{"compound": "high-temperature BaSiO3", "system": "Ba 3d5/2 core-level photoemission", "method": "HSE06", "EB measured from E_VBM [eV]": 773.30}
{"compound": "rhombohedral AlZnAsS", "space_group": "#160", "system": "As 3d5/2 core-level photoemission", "method": "HSE06", "EB measured from E_VBM [eV]": 39.38}